First-principles data

4H-SiC, Nb substituting for Si (Nb<sub>Si</sub>), 4H polytype, charge -1, spin 1, on the quasi-cubic site of Si, about C3v symmetry, nucleus: Si with 4 C at 1.83 to 1.90 Å, 3.13 Å from the atom with the most spin, mean of 6 alike; HSE06 (remark: the isotropic part lacks core polarization); principal ²⁹Si hyperfine value (smallest in size): -20.3 MHz; principal ²⁹Si hyperfine value (middle in size): -20.8 MHz; principal ²⁹Si hyperfine value (largest in size): -23.9 MHz